Simulation summary

amorphous oxide of Ga and Zn in the atomic ratio 1:1, mean spectrum of 8 random O atoms, defect-free, quenched sample 1, 1 eV broadening, energy scale calibrated to ZnO's measured peak
functional: LAK with a full core hole on r2SCAN geometries
remark: such values missed their lab check; a learned potential made the glass
O K-edge absorption onset at a cross section of 0.25 Mb: 532.15 eV
O K-edge XAS intensity-weighted average energy (IWAE, 528–548 eV): 538.68 eV
energy of the absorption maximum in the single-peaked O K-edge spectrum: 534.3 eV